DFT results

Ag₂GePbS₄ in Ama2, #40 by DFT-r2SCAN → frequency of the strongest IR mode 375 cm⁻¹, highest infrared intensity among the vibrational modes 310 km/mol, total IR intensity 2802 km/mol, highest polar longitudinal optical phonon frequency 401 cm⁻¹
Ca2Sb2O7 in Fd-3m by DFT-r2SCAN → frequency of the strongest IR mode 684 cm⁻¹, highest infrared intensity among the vibrational modes 2907 km/mol, total IR intensity 8444 km/mol, highest polar longitudinal optical phonon frequency 780 cm⁻¹
As₄Ba₃Ca₃P₂ in P6̄2m, #189 by r2SCAN+rVV10 and r2SCAN → frequency of the strongest IR mode 210 cm⁻¹, highest infrared intensity among the vibrational modes 892 km/mol, total IR intensity 3032 km/mol, highest polar longitudinal optical phonon frequency 243 cm⁻¹
CuGa₅S₈ in C2, #5 by DFT-r2SCAN → frequency of the strongest IR mode 313 cm⁻¹, highest infrared intensity among the vibrational modes 688 km/mol, total IR intensity 4123 km/mol, highest polar longitudinal optical phonon frequency 409 cm⁻¹
O₆PtSr₂Ti in I4/m, #87 by DFT-r2SCAN → frequency of the strongest IR mode 569 cm⁻¹, highest infrared intensity among the vibrational modes 4715 km/mol, total IR intensity 16845 km/mol, highest polar longitudinal optical phonon frequency 767 cm⁻¹
BiFO₄S in C2/m, #12 by DFT-r2SCAN → frequency of the strongest IR mode 944 cm⁻¹, highest infrared intensity among the vibrational modes 1714 km/mol, total IR intensity 6395 km/mol, highest polar longitudinal optical phonon frequency 1291 cm⁻¹
BaF₈Mg₂Sr in I4̄, #82 by DFT-r2SCAN → frequency of the strongest IR mode 513 cm⁻¹, highest infrared intensity among the vibrational modes 741 km/mol, total IR intensity 2846 km/mol, highest polar longitudinal optical phonon frequency 599 cm⁻¹
GaK₃O₃ in C2/m, #12 by DFT-r2SCAN → frequency of the strongest IR mode 610 cm⁻¹, highest infrared intensity among the vibrational modes 453 km/mol, total IR intensity 2454 km/mol, highest polar longitudinal optical phonon frequency 670 cm⁻¹
KMgBO3 in P213 by DFT-r2SCAN → frequency of the strongest IR mode 1334 cm⁻¹, highest infrared intensity among the vibrational modes 1645 km/mol, total IR intensity 2939 km/mol, highest polar longitudinal optical phonon frequency 1392 cm⁻¹
KHoS2 in R-3m by r2SCAN+rVV10 and r2SCAN → frequency of the strongest IR mode 187 cm⁻¹, highest infrared intensity among the vibrational modes 1081 km/mol, total IR intensity 1379 km/mol, highest polar longitudinal optical phonon frequency 305 cm⁻¹
Cr₄LaMn₃O₁₂ in Im3̄, #204 by r2SCAN+U and HSE06 → frequency of the strongest IR mode 539 cm⁻¹, highest infrared intensity among the vibrational modes 12187 km/mol, total IR intensity 17293 km/mol, highest polar longitudinal optical phonon frequency 722 cm⁻¹
Ba₃H₁₂Ir₂ in P3̄m1, #164 by DFT-r2SCAN → frequency of the strongest IR mode 1640 cm⁻¹, highest infrared intensity among the vibrational modes 8665 km/mol, total IR intensity 14245 km/mol, highest polar longitudinal optical phonon frequency 2049 cm⁻¹
F₂GeOSn in C2/m, #12 by r2SCAN+rVV10 and r2SCAN → frequency of the strongest IR mode 584 cm⁻¹, highest infrared intensity among the vibrational modes 968 km/mol, total IR intensity 2841 km/mol, highest polar longitudinal optical phonon frequency 697 cm⁻¹
pyrochlore O₇Pt₂Tl₂ by DFT-r2SCAN → frequency of the strongest IR mode 646 cm⁻¹, highest infrared intensity among the vibrational modes 2629 km/mol, total IR intensity 4762 km/mol, highest polar longitudinal optical phonon frequency 679 cm⁻¹
CdP₄Si₂Zn in I4̄, #82 by DFT-r2SCAN → frequency of the strongest IR mode 479 cm⁻¹, highest infrared intensity among the vibrational modes 1324 km/mol, total IR intensity 2945 km/mol, highest polar longitudinal optical phonon frequency 509 cm⁻¹
BiO₈Sc₂Ta in Cmmm, #65 by DFT-r2SCAN → frequency of the strongest IR mode 323 cm⁻¹, highest infrared intensity among the vibrational modes 5341 km/mol, total IR intensity 15858 km/mol, highest polar longitudinal optical phonon frequency 747 cm⁻¹
Be₈Na₆O₁₁ in P1̄, #2 by DFT-r2SCAN → frequency of the strongest IR mode 851 cm⁻¹, highest infrared intensity among the vibrational modes 2707 km/mol, total IR intensity 14067 km/mol, highest polar longitudinal optical phonon frequency 1161 cm⁻¹
Na3GaS3 in P21/c by DFT-r2SCAN → frequency of the strongest IR mode 370 cm⁻¹, highest infrared intensity among the vibrational modes 300 km/mol, total IR intensity 1721 km/mol, highest polar longitudinal optical phonon frequency 410 cm⁻¹
F₆MnPt in R3̄, #148 by r2SCAN+U and HSE06 → frequency of the strongest IR mode 554 cm⁻¹, highest infrared intensity among the vibrational modes 970 km/mol, total IR intensity 2005 km/mol, highest polar longitudinal optical phonon frequency 637 cm⁻¹
vistepite (B₂H₂Mn₄O₁₈Si₄Sn) by r2SCAN+U and HSE06 → frequency of the strongest IR mode 936 cm⁻¹, highest infrared intensity among the vibrational modes 3139 km/mol, total IR intensity 24607 km/mol, highest polar longitudinal optical phonon frequency 3515 cm⁻¹
CdO₂Zn in P3m1, #156 by DFT-r2SCAN → frequency of the strongest IR mode 320 cm⁻¹, highest infrared intensity among the vibrational modes 1083 km/mol, total IR intensity 2195 km/mol, highest polar longitudinal optical phonon frequency 571 cm⁻¹
Tl2MoO4 in C2 by DFT-r2SCAN → frequency of the strongest IR mode 774 cm⁻¹, highest infrared intensity among the vibrational modes 1360 km/mol, total IR intensity 4825 km/mol, highest polar longitudinal optical phonon frequency 903 cm⁻¹
C₁₆H₆O₈Pb₂ in C2/m, #12 by r2SCAN+rVV10 and r2SCAN → frequency of the strongest IR mode 1518 cm⁻¹, highest infrared intensity among the vibrational modes 4282 km/mol, total IR intensity 13802 km/mol, highest polar longitudinal optical phonon frequency 3215 cm⁻¹
CuPdF4 in P21/c by r2SCAN and HSE06 → frequency of the strongest IR mode 496 cm⁻¹, highest infrared intensity among the vibrational modes 349 km/mol, total IR intensity 1165 km/mol, highest polar longitudinal optical phonon frequency 626 cm⁻¹